DFT results

Compound  Symmetry  Case  Functional  Remark  ΔE<sub>f</sub> [eV atom⁻¹]
monoclinic Co<sub>3</sub>Ag<sub>7</sub>  C2/m  -  DFT-PBEsol  -  0.19
SrP  P63/mmc  started as wurtzite  DFT (LDA)  doubtful: it includes the strain energy of another functional's geometry  -0.45
GeC  P-4m2  -  DFT-PBEsol  doubtful: it relaxed to a cell whose proportions differ from the given one's by over 8%  1.00
K5CuSb2  R-3m  -  DFT-PBEsol  -  -0.35
tetragonal Pt<sub>6</sub>CrP  P4/mmm  -  PET-OMat-S (machine-learned potential)  -  -0.08
Pd3Pt3Al8  P2/m  -  DFT-PBEsol  -  -0.72
Mn3Pt7  C2/m  spins ferromagnetic  DFT-r2SCAN  -  -0.54
tetragonal Sn<sub>2</sub>CuV  P4/mmm  -  optB88-vdW  not the ground state; doubtful  0.31
tetragonal Pt<sub>2</sub>Ni<sub>6</sub>La<sub>4</sub>SiGe<sub>7</sub>  I-42m  -  DFT-PBEsol  -  -0.82
Cd5Se3Te2  R-3m  -  DFT-PBEsol  -  -0.37
HfIrIn5  P4/mmm  -  DFT-HSE06  -  -0.22
tetragonal Zn<sub>2</sub>Co<sub>4</sub>HfGe  P4/mmm  -  DFT-r2SCAN  -  -0.13
trigonal Ni<sub>2</sub>CoLa<sub>6</sub>Ba<sub>3</sub>  P-31m  -  MACE-MPA-0 (machine-learned potential)  -  -0.11
tetragonal Al<sub>2</sub>NiMn  P4/mmm  -  DFT-r2SCAN  -  -0.50
Mo4AlGeC2  P-6m2  -  PET-OMat-S (machine-learned potential)  -  -0.16
orthorhombic Al<sub>4</sub>N<sub>2</sub>PAs  Pmm2  -  RPA@r2SCAN  -  -0.38